According to r2SCAN, MgAl3C3 (space group P63/mmc) has a formation enthalpy of -0.1 eV per atom.
According to PBEsol, indium oxyfluoride (InOF) (space group Fddd) has a formation enthalpy of -2.0 eV per atom.
At the r2SCAN level, NbN (space group Fm-3m) shows a formation enthalpy of -1.1 eV per atom. When NbN (phase not stated) is measured, the formation enthalpy is -1.278 eV/atom (298 K).
At the r2SCAN+rVV10 level, Cs2LiScBr6 (space group P63mc) shows a formation enthalpy of -2.0 eV per atom.
At the r2SCAN level, EuHfP2 (space group R-3m) shows a formation enthalpy of -1.5 eV per atom.
According to r2SCAN, Fe5AlSi4 (space group Cmmm) has a formation enthalpy of -0.3 eV per atom.
According to PBE, CsSn2 (space group P-3m1) has a formation enthalpy of -0.2 eV per atom.
According to r2SCAN, Fe3CdAlB3 (space group Cmcm) has a formation enthalpy of -0.2 eV per atom.
At the r2SCAN level, Ni2Ge (space group Pnma) shows a formation enthalpy of -0.3 eV per atom. Measurements on it find a formation enthalpy of -110.1 kJ/mol.
According to r2SCAN, CuW3S4 (space group P-1) (no spin) has a formation enthalpy of -0.5 eV per atom.
At the r2SCAN level, K2H2TeO5 (space group C2/m) shows a formation enthalpy of -1.4 eV per atom.
At the r2SCAN level, NaCl-type erbium phosphide shows a formation enthalpy of -1.9 eV per atom.
According to r2SCAN, Ru3ZnGaAl3 (space group P4mm) has a formation enthalpy of -0.5 eV per atom.
According to HSE06+D3, sulvanite copper niobium sulfide (space group P-43m) has a formation enthalpy of -0.6 eV per atom.
At the r2SCAN level, ThAsSe (space group P4/nmm) shows a formation enthalpy of -1.6 eV per atom.
At the r2SCAN+rVV10 level, ScPSe (space group Pnma) shows a formation enthalpy of -1.4 eV per atom.
According to LDA, Zn2GaSe3Cl (space group P1) has a formation enthalpy of -0.8 eV per atom.
At the r2SCAN level, BaPtF6 (space group R-3) shows a formation enthalpy of -2.7 eV per atom.
At the r2SCAN level, Li2MgCl4 (space group Imma) shows a formation enthalpy of -2.1 eV per atom.
According to r2SCAN, CaLa (space group P4/mmm) has a formation enthalpy of 0.1 eV per atom.
According to r2SCAN, Tl2Ti2O7 (space group Fd-3m) has a formation enthalpy of -2.1 eV per atom.
According to r2SCAN, V3GeN (space group Cmcm) has a formation enthalpy of -0.8 eV per atom.
According to optB88-vdW, boron monoselenide (BSe) (space group R3m) has a formation enthalpy of -0.2 eV per atom.
According to optB86b-vdW, GaAlPS (space group P-3m1) has a formation enthalpy of -0.7 eV per atom.